{"compound": "Pt2RhRu", "space_group": "P4/mmm", "method": "DFT (PBEsol)", "heat of formation [eV per atom]": 0.04}
{"compound": "PdMgO3", "space_group": "P6322", "method": "r2SCAN meta-GGA", "heat of formation [eV per atom]": -1.34}
{"compound": "Hf2CN", "space_group": "Pmma", "method": "rev-vdW-DF2", "heat of formation [eV per atom]": -1.40}
{"compound": "ordered TiTa0.5Nb0.5N2", "space_group": "P3m1", "method": "DFT (PBEsol)", "heat of formation [eV per atom]": -1.17}
{"compound": "Cd2GeSiSb4", "space_group": "I-4", "method": "HSE06 hybrid DFT", "heat of formation [eV per atom]": -0.02}
{"compound": "BeZnTeSe", "space_group": "Cc", "method": "r2SCAN meta-GGA", "heat of formation [eV per atom]": -0.68}
{"compound": "PbSn3Mo4O16", "space_group": "R3", "method": "r2SCAN meta-GGA", "heat of formation [eV per atom]": -1.91}
{"compound": "GaPtLa", "space_group": "P63/mmc", "method": "HSE06 hybrid DFT", "remark": "doubtful: it includes the strain energy of another functional's geometry", "heat of formation [eV per atom]": -1.13}